Simulation summary

At the scalar-relativistic ωB97M-V level, an isolated neutral F–Re atom pair (pair energy minus the sum of the isolated-atom energies, lowest state found) (remark: not checked against measurements) shows an interaction energy (0.5 Å apart) of 985.2 eV, an interaction energy (0.6 Å apart) of 532.8 eV and an interaction energy (0.7 Å apart) of 293.7 eV.
At the r2SCAN level, interstitial O in non-crystalline Ga-Zn oxide of metal ratio Ga:Zn = 1:5 (charge -2, as an oxide ion, with O bonded to Ga at 1.94 Å, Zn at 1.96 Å, Ga at 1.99 Å, Zn at 2.08 Å) (remark: a learned potential made the glass) shows a highest harmonic wavenumber of the defect's atoms, with the host held of 581 cm-1 and a Bader charge of that O of -1.33 e.
According to RPBE ΔSCF on r2SCAN+rVV10 geometries, a Cl atom (in Cl2Si; bonded to Si; one of 2 alike) of reacted SiCl4 (split into Cl2Si (on Co) and 2 × Cl (on Co)) on pristine Co(0001) (adsorption density 1.19 nm⁻²) (remark: its lab check passed, but had no case like this; other products may be lower) has a core-level Cl 2p3/2 binding energy (from the Fermi level, calibrated to one measured line) of 198.95 eV.
According to HSE06 ΔSCF on r2SCAN+rVV10 geometries, a surface Ga atom (bonded to 4 O, and to N of the adsorbate; 1.8 Å below the adsorbate-free surface's top heavy atom) beside the adsorbed product of the step OH* + aniline → NHPh* + H2O on hydroxylated (010) face of beta-Ga2O3 bearing 5.8 terminal and 5.8 bridging OH groups per square nanometer (adsorption density 0.73 nm⁻²) (remark: its lab check passed, but had no case like this; its calibration, in a metal, may not carry over; the product may have lower forms) has a core-level Ga 2p3/2 binding energy (from the vacuum level of the adsorbate-free surface, calibrated to one measured line) of 1122.37 eV.
According to harmonic transition-state theory on r2SCAN+rVV10//rev-vdW-DF2, the reaction Ir(MeCp)(chd)* + H* → Ir(chd)* + MeCpH* on Ir(111) (MeCpH: 1-methylcyclopentadiene, chd: 1,3-cyclohexadiene) (remark: the same calculation in rev-vdW-DF2 missed its lab check on barriers; only an estimate, as no saddle converged) has a log10 of the forward rate constant in s⁻¹ (200 °C, per site at unit coverages) of 2.2, a log10 of the forward rate constant in s⁻¹ (300 °C, per site at unit coverages) of 4.0, a log10 of the forward rate constant in s⁻¹ (400 °C, per site at unit coverages) of 5.3 and a log10 of the backward rate constant in s⁻¹ (300 °C, per site at unit coverages) of -18.5.
According to HSE06, interstitial H in non-crystalline In-Zn oxide of metal ratio In:Zn = 1:5 (remark: a learned potential made the glass; not checked against measurements; the RPA puts such levels lower in energy) has a standard deviation over sites of the transition level (+1/-1, counting only the hydride at -1) of 0.24 eV.
According to r2SCAN-D4/SMD//B3LYP-D4, the reaction in which H2O2 oxidizes the Si-Si bond of the silicon model cluster Si(SiH3)2(OH)-SiH3 in water (microsolvated by 6 additional H2O, etchant at 1 M, multistep oxidative route, not the lowest identified) (remark: this method missed its lab check) has a Gibbs energy barrier at 25 °C (largest rise from the reactants or any minimum reached first) of 70.0 kJ/mol.
At the r2SCAN level, an O atom (bonded to 2 In and 2 Ga; 3.34 Å from the defect) at interstitial H (charge -1; as H on metal; nearest metals In at 1.9 Å, In at 2.0 Å, Zn at 2.8 Å, In at 2.9 Å and Ga at 3.2 Å) in amorphous In-Ga-Zn oxide (In:Ga:Zn = 1:4:1) (remark: such values missed their lab check; a learned potential made the glass; usually not the lowest form at this charge) shows a quadrupole coupling C_Q of ¹⁷O of -3.03 MHz and a field-gradient asymmetry η of 0.29.
At the harmonic transition-state theory on r2SCAN+rVV10//rev-vdW-DF2 level, the reaction SiH3Cl* → SiH3* + Cl* on Si-terminated C54-TiSi2(111) (remark: the same calculation in rev-vdW-DF2 missed its lab check on barriers) shows a log10 of the backward rate constant in s⁻¹ (300 °C, per site at unit coverages) of 6.9 and a log10 of the reaction probability per collision from the gas (300 °C) of -3.5.
At the rev-vdW-DF2 level, surface decomposition of Al(CH3)Cl2* to Al(CH3)Cl* + Cl* on the Al termination of Al3Ti(110) (remark: this method puts whole depositions too far uphill) shows a reaction energy (each species adsorbed separately) of 0.22 eV.
According to PBEsol on r2SCAN+rVV10 geometries, a (110) superlattice of rutile TiO2 and HfO2 (3 and 1 cation planes in turn, stress-free, space group Pm, the ideal rutile cell's axes a ≤ b) (remark: this method missed its lab check; the rutile cell can't hold a distortion that may lower it) has an optical permittivity along a of 6.07, an optical permittivity along b of 6.07 and an optical permittivity along c of 7.38.
According to r2SCAN, interstitial O in an amorphous Al2O3 stack with W(110) electrodes on both sides and 6.2 extra O per nm² (in the electrode, 3.3 Å from interface 1, 8.8×10¹³ cm⁻²) (remark: one site in one model; only its sign was checked against measurements) has a shift of the electron barrier (positive if the effective work function rises) of 0.00 eV.